| Compound | Space group | System | Functional | Remark | Result |
|---|---|---|---|---|---|
| WMo3Se2Te6 | Cm | neutral Se vacancy (site 1 of 2), 24-atom cell, from the pure elements | HSE06 hybrid DFT | doubtful: it includes the strain energy of another functional's geometry | formation energy 3.56 eV |
| Ba2Sr3Pd | Immm | - | HSEsol | - | mean density of states in a window of roughly ±0.2 eV centred on EF 0.780 states/eV per atom |
| Sn2GeS2Se4 | - | sheet | DFT-LDA | - | calculated largest energy gap near the Fermi level 0.383 eV; calculated E_gap (HOMO-LUMO) 0.383 eV |
| tetragonal Sc3Ni2Ga | P4/mmm, No. 123 | (110) surface plane, film thickness 9.0 Å | BEEF-vdW | - | mean density of states in a window of roughly ±0.2 eV centred on EF 0.735 states/eV per atom |
| orthorhombic Mg2Cd2ZnS5 | Imm2, No. 44 | (100) surface plane, film thickness 8.0 Å | r2SCAN+D3(BJ)-ATM | - | calculated Eg (direct) 2.733 eV |
| PuH3 | P63/mmc | Y substituting for Pu, 1 in 6 | DFT (PBEsol) | not the ground state | lattice parameter along the a axis 3.667 angstrom; c-axis lattice parameter 6.530 angstrom; average distance from the dopant site to its 11 nearest neighbors 2.282 angstrom; relative variation of the volume per atom -0.598 % |
| triclinic Ti8ZnSb2 | P-1, No. 2 | neutral titanium vacancy (V_Ti) (site 2 of 4), 33-atom host supercell | r2SCAN meta-GGA | doubtful: the average over energy may be far from the value at the Fermi level itself, and can even change the other way | mean density of states in a window of roughly ±0.4 eV centred on EF 1.048 states/eV per atom |
| LiNbO3-type ZnGeO3 | R3c | Rh substituting for Ge, 12.5% Rh | DFT-LDA | - | net spin magnetic moment per cell 1 μ_B; largest local magnetic moment (spin contribution) 0.506 μ_B |
| monoclinic TaNbAs2Se2 | C2/c, No. 15 | - | TM | doubtful: the cell and its end members may not have kept one structure | E_mix (ref. TaAsSe and NbAsSe, both Immm) -1.844 meV per atom |
| KClF2 | R-3m | Se substituting for Cl, 1 in 8 | DFT (PBEsol) | - | net spin magnetic moment per cell 1 μ_B; largest local magnetic moment (spin contribution) 0.345 μ_B |
| tetragonal Hf2PdGe2 | P4/mbm, No. 127 | (100) surface plane, film thickness 9.8 Å | DFT (PBEsol) | - | γ_surf 1.99 J/m2 |
| cubic Na3NbSe4 | I-43m, No. 217 | - | DFT (PBEsol) | - | me* 0.86 m0 |
| L-Mg2NF | - | - | HSE12s | - | calculated Eg (direct) 3.857 eV; median energy of optical transitions 9.949 eV |
| monoclinic Pd5Al2 | C2/c, No. 15 | (001) surface plane, film thickness 7.1 Å | AM05 | - | calculated Eg 0.00 eV |
| RhCo2Ni3Al6 | Amm2 | Fe substituting for Co (site 2 of 2), 1 in 4 | DFT (PBEsol) | - | mean density of states in a window of roughly ±0.4 eV centred on EF 0.480 states/eV per atom |
| tetragonal VMoO5 | P4/n, No. 85 | antimony dopant on a vanadium site (Sb_V), 1/4 substitution | r2SCAN meta-GGA | - | net spin magnetic moment per cell 2 μ_B; largest local magnetic moment (spin contribution) 0.638 μ_B |
| rhombohedral Y2PTe | R-3m, No. 166 | (11-20) surface plane, film thickness 8.1 Å | PET-OMAD-S (machine-learned potential) | - | γ_surf 1.20 J/m2 |
| monoclinic Ga3Al2N3As2 | Cm, No. 8 | - | PET-OMat-S (machine-learned potential) | - | formation enthalpy -0.42 eV/atom |
| triclinic CdHgZnSe3 | P1, No. 1 | - | r2SCAN0 | - | calculated largest energy gap near the Fermi level 1.961 eV; calculated E_gap (HOMO-LUMO) 1.961 eV |
| rhombohedral As4Se3 | R-3m, No. 166 | - | HSE06+D3(BJ) | - | calculated E_gap (HOMO-LUMO) 0.022 eV |
| orthorhombic Cd3HgSe4 | Pmn21, No. 31 | (110) surface plane, film thickness 11.3 Å | vdW-DF2 | - | conduction band minimum below the vacuum level 5.03 eV |
| trigonal Co6PdNi | P3m1, No. 156 | (11-20) surface plane, film thickness 6.3 Å | r2SCAN+rVV10 | doubtful: it includes the strain energy of another functional's geometry | γ_surf 2.50 J/m2 |
| trigonal RbCdInCl6 | P312, No. 149 | neutral hydrogen in an interstitial position (H_i), supercell size: 27 atoms, reference: pure elements | r2SCAN meta-GGA | - | formation energy 1.99 eV |
| tetragonal Ba8Bi5Se | I-4, No. 82 | neutral barium vacancy (V_Ba) (9-fold site), supercell size: 28 atoms, reference: pure elements | PET-OMAD-S (machine-learned potential) | - | formation energy 3.29 eV |